Calculated properties

tetragonal SnO, K in an interstitial position, at the chemical-potential limit giving the lowest formation energy, Δμ(K) = -1.5 eV (elemental reference) | r²SCAN+rVV10 with HSE06 band edges + a hydrogenic model with r²SCAN's band mass (remark: an unsure finite-size correction; a lower state may be missing; not converged with the cell's size; not checked against measurements) | E_f(q = 0, E_F = E_VBM) 4.07 eV
gaseous HCl, name: hydrogen chloride | binary-encounter-Bethe (BEB) theory on Hartree-Fock orbitals with an ωB97M-V threshold (remark: not checked against measurements) | total cross section for ionization by electron impact at 200 eV 2.76 Å² | total cross section for ionization by electron impact at 500 eV 1.58 Å² | total cross section for ionization by electron impact at 1000 eV 0.943 Å²
regular Si-O bond near the interface of HfO2/SiO2 on Si0.75Ge0.25(001) strained to Si, 0.5 Å into the amorphous SiO2 from interface 1, the upper (001) face of Si0.75Ge0.25 against SiO2, total charge 0, reaction: Si-O + H2 → Si-H + H-O | HSE06 (remark: one path at one site in one model; may include a change elsewhere in the stack; the reactants have a lower arrangement; not checked against measurements) | E_IS relative to neutral site + H2(g) 0.15 eV
the aqueous cleavage of the Si-O bond of Si(CH2NH2)(OH)2-OSiH3 (a cluster model of a low-k film or a silane's monolayer) by water, 3 further explicit waters, in pure water, associative path | LC-ωPBE-D3(BJ)/SMD//B3LYP-D4 (remark: this method missed its lab check) | activation free energy at 25 °C (largest rise from the reactants or any earlier minimum) 53.6 kJ mol⁻¹ | log10 of the per-bond transition state theory rate in s⁻¹ at 25 °C in pure H2O 3.4